DFT results

formula; symmetry; system; theory; E_strain [meV atom⁻¹]; average of the two in-plane principal stresses (tension taken as positive) [GPa]
cubic Ag2O; -; ε_biax = -1.5% in the (001) plane, all other strains zero; DFT (PBEsol); 4.855; -2.841
In2Ga2P3Sb; Amm2; +3% biaxial strain in the (010) plane; PBEsol+D3; 17.43; 3.642